Computed values

| crystal | symmetry | method | shear modulus of elasticity [GPa] | modulus of elasticity [GPa] | negative ratio of transverse to axial strain | volumetric mass density [g/cm3] | bulk modulus B [GPa] | universal elastic anisotropy (AU) |
|---|---|---|---|---|---|---|---|---|
| CoS2O6F2 | P-3 | r²SCAN+U+rVV10 | 18.3 | 43.9 | 0.20 | 3.01 | 23.4 | 1.1 |
| MgSrP2O7 | P21/c | r2SCAN | 42.9 | 106 | 0.24 | 3.39 | 66.4 | 0.37 |
| ordered Ta0.5Nb0.5Pd3 | Pmm2 | r2SCAN | 74.5 | 201 | 0.35 | 12.4 | 220 | 0.69 |
| RuLaPO | P4/nmm | r2SCAN | 53.7 | 139 | 0.30 | 6.84 | 109 | 1.2 |